{"formula": "rutile germanium(IV) oxide", "sg": "P4_2/mnm", "case": "O-site Br, μi = μi(pure element) for every species", "xc": "r2SCAN with HSE06 band edges", "remark": "not converged with the cell's size; not checked against measurements", "formation energy with Fermi level in mid gap [eV]": 6.66, "most stable charge with Fermi level in mid gap [e]": 1}
{"formula": "cubic strontium titanium trioxide", "case": "Ti-site Zn, μi = μi(pure element) for every species", "xc": "r2SCAN with HSE06 band edges", "remark": "not checked against measurements", "formation energy with Fermi level in mid gap [eV]": 7.09, "most stable charge with Fermi level in mid gap [e]": -2}
{"formula": "hafnium zirconate", "sg": "P-1", "case": "interstitial Zn atom, ordered alloy, elemental reference states for all atomic chemical potentials", "xc": "rev-vdW-DF2 with HSE06 band edges", "remark": "a lower state may be missing; not checked against measurements", "formation energy with Fermi level in mid gap [eV]": 1.84, "most stable charge with Fermi level in mid gap [e]": 2}
{"formula": "B-Nb2O5", "sg": "C2/c", "case": "interstitial C, with the pure elements as reservoirs", "xc": "HSE06", "remark": "a lower state may be missing; not checked against measurements", "formation energy with Fermi level in mid gap [eV]": -1.65, "most stable charge with Fermi level in mid gap [e]": 4, "formation energy with Fermi level at valence band top (charge +4) [eV]": -10.00, "formation energy with Fermi level at valence band top (charge +3) [eV]": -6.60, "formation energy with Fermi level at valence band top (charge 0) [eV]": 4.28}
{"formula": "B-ditantalum pentoxide", "sg": "C2/c", "case": "Ta-site Bi, μi = μi(pure element) for every species", "xc": "rev-vdW-DF2 with HSE06 band edges", "remark": "not checked against measurements", "formation energy with Fermi level in mid gap [eV]": 7.88, "most stable charge with Fermi level in mid gap [e]": -2}
{"formula": "magnesium aluminium oxide spinel", "sg": "Fd-3m", "case": "Mg-site Mo, μi = μi(pure element) for every species", "xc": "rev-vdW-DF2 with HSE06 band edges", "remark": "not checked against measurements", "formation energy with Fermi level in mid gap [eV]": 5.75, "most stable charge with Fermi level in mid gap [e]": 2}
{"formula": "2H-tungsten(IV) sulfide", "case": "S-site Cl, μi = μi(pure element) for every species", "xc": "rev-vdW-DF2 with HSE06 band edges", "remark": "not checked against measurements", "formation energy with Fermi level in mid gap [eV]": 1.19, "most stable charge with Fermi level in mid gap [e]": 1}
{"formula": "CuAu-I GaAlAs2", "case": "interstitial H atom, ordered alloy, elemental reference states for all atomic chemical potentials", "xc": "r2SCAN with HSE06 band edges", "remark": "a lower state may be missing; not checked against measurements", "formation energy with Fermi level in mid gap [eV]": 1.35, "most stable charge with Fermi level in mid gap [e]": -1}
{"formula": "zinc-blende aluminium antimonide", "case": "interstitial Ni atom, μi = μi(pure element) for every species", "xc": "r2SCAN+rVV10 with HSE06 band edges", "remark": "a lower state may be missing; not checked against measurements", "formation energy with Fermi level in mid gap [eV]": 1.21, "most stable charge with Fermi level in mid gap [e]": 0.00}
{"formula": "cristobalite-like GeSe2", "sg": "I-42d", "case": "Gd on Ge's site, with the pure elements as reservoirs", "xc": "r2SCAN+rVV10 with HSE06 band edges", "remark": "not converged with the cell's size; the guest's 4f shell is frozen; not checked against measurements", "formation energy with Fermi level in mid gap [eV]": -2.78, "most stable charge with Fermi level in mid gap [e]": -1}
{"formula": "2H-moly disulfide", "case": "Mo-site Cr, μi = μi(pure element) for every species", "xc": "r2SCAN+rVV10 with HSE06 band edges", "remark": "not checked against measurements", "formation energy with Fermi level in mid gap [eV]": 1.16, "most stable charge with Fermi level in mid gap [e]": 0.00}
{"formula": "GeSi3", "sg": "P-4m2", "case": "Ba on Ge's site, an ordered alloy, with the pure elements as reservoirs", "xc": "r2SCAN with HSE06 band edges", "remark": "not converged with the cell's size; not checked against measurements", "formation energy with Fermi level in mid gap [eV]": 3.36, "most stable charge with Fermi level in mid gap [e]": 0.00}